DFT results

formula, symmetry, case, functional, remark, density of states N(E) averaged over approximately EF ± 0.2 eV [states/eV per atom]
YbPt, Pm-3m, biaxially strained by -1.2% in the (111) plane, r2SCAN, "doubtful: the average over energy may be far from the value at the Fermi level itself, and can even change the other way", 9.075
V5Ir, Cmmm, -, vdW-DF-C09, -, 0.785